We ran r²SCAN on the (10-10) face of hexagonal TiNi2 [P6_3/mmc, No. 194] (4.1 Å thick layer) and found that its avg. NN distance rNN is 2.377 Å, its film thickness (nucleus to nucleus) is 2.859 Å and its closest atom–atom distance is 2.263 Å.

We ran r²SCAN on the (110) face of orthorhombic La2Rh2Au [Cmmm, No. 65] (7.6 Å thick layer) and found that its avg. NN distance rNN is 2.731 Å, its film thickness (nucleus to nucleus) is 6.209 Å and its closest atom–atom distance is 2.687 Å.

We ran PBEsol on a film, in (110) orientation, of NaBa2RuO6 (about 12 Å thick, with sulfur in place of the outermost oxygen) and found that its avg. NN distance rNN is 2.102 Å, its thickness excluding van der Waals radii is 12.95 Å and its nearest-neighbor distance between a substituted site and the rest of the film is 2.411 Å.

When the (10-10) face of hexagonal PdNiSn [P-62m, No. 189] (6.1 Å thick layer) is calculated with r²SCAN, the avg. NN distance rNN is 2.579 Å, the film thickness (nucleus to nucleus) is 4.330 Å and the closest atom–atom distance is 2.532 Å.

When the (0001) face of trigonal Pt7Ag2 [P-31m, No. 162] (13.8 Å thick layer) is calculated with r²SCAN, the avg. NN distance rNN is 2.758 Å, the film thickness (nucleus to nucleus) is 11.62 Å and the closest atom–atom distance is 2.720 Å.

When a film, in (100) orientation, of HfWTi2O8 (~10 Å thick ({100} of the parent tetragonal lattice), outermost O replaced by Se) is calculated with PBEsol, the avg. NN distance rNN is 2.012 Å, the thickness excluding van der Waals radii is 10.91 Å and the nearest-neighbor distance between a substituted site and the rest of the film is 2.493 Å.

We ran HSE06 on the (100) surface of Cd2SnSiAs4 [I-4] (6.0 Å film) and found that its avg. NN distance rNN is 2.510 Å, its film thickness (nucleus to nucleus) is 5.675 Å and its closest atom–atom distance is 2.351 Å.

We ran r²SCAN on the (100) face of orthorhombic YNiAl2 [Cmmm, No. 65] (10.4 Å thick layer) and found that its avg. NN distance rNN is 2.542 Å, its film thickness (nucleus to nucleus) is 8.686 Å and its closest atom–atom distance is 2.355 Å.

When the (100) face of monoclinic WGeAs [C2/m, No. 12] (12.0 Å thick layer) is calculated with r²SCAN, the avg. NN distance rNN is 2.566 Å, the film thickness (nucleus to nucleus) is 10.10 Å and the closest atom–atom distance is 2.496 Å.

When the (100) face of tetragonal Ca6AuAg [I4/mmm, No. 139] (7.8 Å thick layer) is calculated with r²SCAN, the avg. NN distance rNN is 3.248 Å, the film thickness (nucleus to nucleus) is 5.448 Å and the closest atom–atom distance is 2.956 Å.

We ran r²SCAN on the (110) face of tetragonal Ti4Ru5Sn [P4/mmm, No. 123] (8.7 Å thick layer) and found that its avg. NN distance rNN is 2.566 Å, its film thickness (nucleus to nucleus) is 7.509 Å and its closest atom–atom distance is 2.519 Å.

We ran HSE06 on the (010) face of orthorhombic MgZnSe2 [Pna2_1, No. 33] (8.2 Å thick layer) and found that its avg. NN distance rNN is 2.442 Å, its film thickness (nucleus to nucleus) is 6.605 Å and its closest atom–atom distance is 2.376 Å.